Computed values

compound; case; theory; remark; energy difference ΔE w.r.t. the monoclinic (m) film [meV per formula unit]
t-HfO2:Al (P42/nmc) with 12.5% Al on the cation sublattice and 3.12% charge-compensating V_O on the O sublattice; in-plane cell vectors of the polar phase's (111) plane scaled by +2% biaxial strain, own orientation of lowest energy, one special quasi-random Hf28Al4O62 cell; HSE06 on r²SCAN+rVV10 geometries; "the same calculation in r2SCAN+rVV10 missed its lab check; the monoclinic phase is strongly distorted; the tetragonal cell is distorted, and is tetragonal only on average"; -27.7
t-ZrO2:La (P42/nmc) with 12.5% La on the cation sublattice and 3.12% charge-compensating V_O on the O sublattice; in-plane cell vectors of the polar phase's (001) plane scaled by -2% biaxial strain, own orientation of lowest energy, one special quasi-random Zr28La4O62 cell; GGA-PBEsol; the same calculation in r2SCAN+rVV10 missed its lab check; -61.7